Calculated properties

Ir2Co2PbGeO12 [P31m] was studied in r2SCAN (remark: doubtful: the cells may be in different spin or electronic states, so their differences needn't come from the stated change), where its energy of mixing from IrCoPbO6 and IrCoGeO6 in the P-31m structure equals -8.527 meV/atom.